DFT results

- C₁₈H₁₄ClNO₂ [P2₁, No. 4]: r2SCAN+rVV10 shifted to the HSE06 gap refractive index at long wavelengths 1.81, electronic permittivity 3.28, refractive index at 589 nm 1.88, birefringence at long wavelengths 0.158, birefringence at 589 nm 0.190, Abbe number 15
- C₂₂H₃₄MnN₆O₁₂ [P-1, No. 2]: r2SCAN+rVV10 shifted to the HSE06 gap refractive index at long wavelengths 1.66, electronic permittivity 2.76, refractive index at 589 nm 1.69, birefringence at long wavelengths 0.184, birefringence at 589 nm 0.218, onset of direct absorption at 1 per μm 2.73 eV
- FrZnH₃ [P2₁/c, No. 14]: r2SCAN shifted to the HSE06 gap refractive index at long wavelengths 1.73, electronic permittivity 3.01, refractive index at 589 nm 1.77, birefringence at long wavelengths 0.007, birefringence at 589 nm 0.010, Abbe number 26
- Cs3Li2NpBr9 [P-3m1]: r2SCAN+rVV10 shifted to the HSE06 gap refractive index at long wavelengths 1.83, electronic permittivity 3.34, refractive index at 589 nm 1.89, birefringence at long wavelengths 0.010, birefringence at 589 nm 0.019, onset of direct absorption at 1 per μm 2.80 eV
- Ti₃SBr₇ [P3m1, No. 156]: r2SCAN+U+rVV10 shifted to the HSE06 gap refractive index at long wavelengths 2.19, electronic permittivity 4.81, refractive index at 589 nm 2.38, birefringence at long wavelengths 0.148, birefringence at 589 nm 0.275, onset of direct absorption at 1 per μm 2.26 eV
- La₆TiGe₂S₁₄ [P3, No. 143]: r2SCAN shifted to the HSE06 gap refractive index at long wavelengths 2.58, electronic permittivity 6.66, refractive index at 589 nm 2.68, birefringence at long wavelengths 0.029, birefringence at 589 nm 0.110, onset of direct absorption at 1 per μm 1.55 eV
- K₃TaPo₂Se₂ [Fmm2, No. 42]: r2SCAN shifted to the HSE06 gap+SOC refractive index at long wavelengths 2.36, electronic permittivity 5.55, refractive index at 589 nm 2.72, birefringence at long wavelengths 0.190, birefringence at 589 nm 0.302, onset of direct absorption at 1 per μm 1.65 eV
- Cs₂SnIBr₅ [I4mm, No. 107]: r2SCAN+rVV10 shifted to the HSE06 gap refractive index at long wavelengths 1.94, electronic permittivity 3.77, refractive index at 589 nm 2.07, birefringence at long wavelengths 0.053, birefringence at 589 nm 0.167, onset of direct absorption at 1 per μm 2.18 eV
- NH₄GaBP₂O₈(OH) [P2₁/c, No. 14]: r2SCAN shifted to the HSE06 gap refractive index at long wavelengths 1.57, electronic permittivity 2.48, refractive index at 589 nm 1.58, birefringence at long wavelengths 0.014, birefringence at 589 nm 0.014, Abbe number 86
- YAlSe3 [Pm]: r2SCAN+rVV10 shifted to the HSE06 gap refractive index at long wavelengths 2.39, electronic permittivity 5.73, refractive index at 589 nm 2.57, birefringence at long wavelengths 0.122, birefringence at 589 nm 0.194, onset of direct absorption at 1 per μm 2.56 eV
- NaZr2V3O12 [R-3c]: r2SCAN shifted to the HSE06 gap refractive index at long wavelengths 1.93, electronic permittivity 3.74, refractive index at 589 nm 1.99, birefringence at long wavelengths 0.018, birefringence at 589 nm 0.023, Abbe number 22
- RbTiSe₂S [P-1, No. 2]: r2SCAN+rVV10 shifted to the HSE06 gap refractive index at long wavelengths 2.66, electronic permittivity 7.06, refractive index at 589 nm 3.36, birefringence at long wavelengths 0.621, birefringence at 589 nm 1.679, onset of direct absorption at 1 per μm 1.78 eV
- Tl₂PbI₂Cl₂ [I4/mmm, No. 139]: r2SCAN+rVV10 shifted to the HSE06 gap refractive index at long wavelengths 2.26, electronic permittivity 5.09, refractive index at 589 nm 2.42, birefringence at long wavelengths 0.257, birefringence at 589 nm 0.339, Abbe number 9.2
- MnSn₅Br₁₂ [C2/m, No. 12]: r2SCAN+U+rVV10 shifted to the HSE06 gap refractive index at long wavelengths 2.27, electronic permittivity 5.17, refractive index at 589 nm 2.41, birefringence at long wavelengths 0.091, birefringence at 589 nm 0.104, Abbe number 12
- Ca₂TmTaO₆ [P2₁/c, No. 14]: r2SCAN shifted to the HSE06 gap refractive index at long wavelengths 1.96, electronic permittivity 3.85, refractive index at 589 nm 2.00, birefringence at long wavelengths 0.018, birefringence at 589 nm 0.019, Abbe number 39
- Rb₂Ni₂UTe₄ [P-1, No. 2]: r2SCAN+rVV10 shifted to the HSE06 gap refractive index at long wavelengths 2.98, electronic permittivity 8.85, refractive index at 589 nm 2.70, birefringence at long wavelengths 0.834, birefringence at 589 nm 0.562, onset of direct absorption at 1 per μm 1.45 eV